{"formula": "RbMgInAs2", "sg": "C2/m, #12", "xc": "r2SCAN+rVV10", "electron effective mass [electron masses]": 0.17}
{"formula": "PbMgMn2Cl8", "sg": "P2/m, #10", "xc": "r2SCAN+U+rVV10", "electron effective mass [electron masses]": 6.10}
{"formula": "Ni2Mn3O8", "sg": "C2/m, #12", "xc": "r2SCAN+U", "electron effective mass [electron masses]": 1.80}
{"formula": "SrMn5Cl12", "sg": "C2/m, #12", "xc": "r2SCAN+U+rVV10", "electron effective mass [electron masses]": 2.10}
{"formula": "Ba2GeAsN", "sg": "P21/m", "xc": "r2SCAN+rVV10", "electron effective mass [electron masses]": 0.27}
{"formula": "Rb2TeBr4F2", "sg": "C2/m, #12", "xc": "r2SCAN+rVV10", "electron effective mass [electron masses]": 0.83}
{"formula": "YCuSnTe3", "sg": "Pnma, #62", "xc": "r2SCAN+rVV10", "electron effective mass [electron masses]": 0.49}
{"formula": "Ba3Si4As6", "sg": "P2_1/m, #11", "xc": "r2SCAN+rVV10", "electron effective mass [electron masses]": 0.40}
{"formula": "B2O3", "sg": "R-3c, #167", "xc": "r2SCAN+rVV10", "electron effective mass [electron masses]": 0.71}
{"formula": "Fr2Pu2O7", "sg": "C2/m, #12", "xc": "DFT-r2SCAN", "electron effective mass [electron masses]": 9.40}
{"formula": "Ba3Y2O5Cl2", "sg": "I4/mmm, #139", "xc": "DFT-r2SCAN", "electron effective mass [electron masses]": 0.64}
{"formula": "Ag2PdF4", "sg": "P2_1/c, #14", "xc": "DFT-r2SCAN", "electron effective mass [electron masses]": 1.80}
{"formula": "TlNdP2S7", "sg": "P2_1/c, #14", "xc": "r2SCAN+rVV10", "electron effective mass [electron masses]": 2.40}
{"formula": "FrFeF6", "sg": "R-3m", "xc": "r2SCAN+U", "electron effective mass [electron masses]": 27.00}
{"formula": "Ca6AlCr3Si6O24", "sg": "C2/c, #15", "xc": "r2SCAN+U", "electron effective mass [electron masses]": 34.00}
{"formula": "Cs3BiO4", "sg": "Imm2", "xc": "r2SCAN+rVV10", "electron effective mass [electron masses]": 0.61}
{"formula": "ludwigite-type Ni2MnO2(BO3)", "xc": "r2SCAN+U", "electron effective mass [electron masses]": 3.00}
{"formula": "Tl3MnIn3Br8", "sg": "R-3m, #166", "xc": "r2SCAN+U+rVV10", "electron effective mass [electron masses]": 0.30}
{"formula": "RbNaHfF6", "sg": "P-31c, #163", "xc": "DFT-r2SCAN", "electron effective mass [electron masses]": 0.62}
{"formula": "Ba2In5As5", "sg": "Pnma, #62", "xc": "r2SCAN+rVV10", "electron effective mass [electron masses]": 0.30}
{"formula": "LiGdCr2O8", "sg": "I-4m2, #119", "xc": "DFT-r2SCAN", "electron effective mass [electron masses]": 1.20}
{"formula": "Ni2Al2Se5", "sg": "P-3m1", "xc": "r2SCAN+rVV10", "electron effective mass [electron masses]": 1.80}
{"formula": "CsBa2VCl8", "sg": "P2/m, #10", "xc": "r2SCAN+U+rVV10", "electron effective mass [electron masses]": 7.70}
{"formula": "TlPaNpO6", "sg": "Imma, #74", "xc": "DFT-r2SCAN", "electron effective mass [electron masses]": 4.80}
{"formula": "NaBr·2H2O", "sg": "P2_1/c, #14", "xc": "r2SCAN+rVV10", "electron effective mass [electron masses]": 0.43}
{"formula": "CeCuOSe", "sg": "P4/nmm, #129", "xc": "DFT-r2SCAN", "electron effective mass [electron masses]": 1.20}
{"formula": "PdC6N2H18Cl2", "sg": "C2/m", "xc": "r2SCAN+rVV10", "electron effective mass [electron masses]": 1.10}
{"formula": "Ca2BiO4", "sg": "Fd-3m, #227", "xc": "DFT-r2SCAN", "electron effective mass [electron masses]": 1.00}
{"formula": "ThIrSb", "sg": "F-43m, #216", "xc": "r2SCAN+rVV10", "electron effective mass [electron masses]": 0.08}
{"formula": "Tl2BiAuCl6", "sg": "P1, #1", "xc": "r2SCAN+rVV10", "electron effective mass [electron masses]": 0.64}
{"formula": "Y2Ti2O7", "sg": "Cmc2_1, #36", "xc": "DFT-r2SCAN", "electron effective mass [electron masses]": 3.10}
{"formula": "Na4Ce3NdS8", "sg": "R-3m, #166", "xc": "DFT-r2SCAN", "electron effective mass [electron masses]": 2.40}